| Crystal | Space group | Case | Method | Remark | Isotropic ¹¹⁹Sn hyperfine coupling a [MHz] | Axial ¹¹⁹Sn hyperfine coupling b (A∥ = a + 2b) [MHz] |
|---|---|---|---|---|---|---|
| cassiterite (SnO2) | - | Rh_Sn, charge +1, spin 1, about D2h symmetry, nucleus: Sn with 6 O at 2.05 to 2.13 Å, 3.73 Å from the atom with the most spin, mean of 4 alike | DD-PBE0 on HSE06 geometries | the isotropic part lacks core polarization | 13.6 | 0.40 |
| alpha-quartz SiO2 | P3221 | Hf on Si's site next to Sn on Si's site, charge +1, spin 1/2, about C1 symmetry, nucleus: Sn with 4 O at 1.90 to 2.01 Å, part of the defect, 2.01 Å from the atom with the most spin | DD-PBE0 on HSE06 geometries | the isotropic part lacks core polarization | 409 | 15.9 |
| C | Fd-3m | Mg on C's site next to Sn on C's site, charge -1, spin 1/2, about C1 symmetry, nucleus: Sn with 6 C at 1.99 to 2.31 Å and 1 Mg at 2.30 Å, part of the defect, 3.47 Å from the atom with the most spin | r2SCAN on HSE06 geometries | the isotropic part lacks core polarization | -72.5 | -7.85 |